[r2SCAN+rVV10] Cs5AsP4S12 (P4_2/m): elastic constant C11 = 19.6 GPa, elastic constant C12 = 10.3 GPa, elastic constant C13 = 8.7 GPa, elastic constant C33 = 34.3 GPa, elastic constant C44 = 9.0 GPa, elastic constant C66 = 9.5 GPa
[r²SCAN] Ca2PtIrO6 (C2/m): elastic constant C11 = 237 GPa, elastic constant C12 = 105 GPa, elastic constant C13 = 130 GPa, elastic constant C22 = 390 GPa, elastic constant C23 = 73.1 GPa, elastic constant C33 = 350 GPa
[r2SCAN+rVV10] AgHg2InSe4 (Cm): elastic constant C11 = 69.2 GPa, elastic constant C12 = 35.0 GPa, elastic constant C13 = 36.9 GPa, elastic constant C22 = 62.3 GPa, elastic constant C23 = 36.5 GPa, elastic constant C33 = 59.3 GPa
[r2SCAN+U] Ba2Fe3O8 (P-1): elastic constant C24 = 24.1 GPa, elastic constant C25 = -11.0 GPa, elastic constant C26 = 21.0 GPa, elastic constant C34 = 5.9 GPa, elastic constant C35 = 4.4 GPa, elastic constant C36 = -8.9 GPa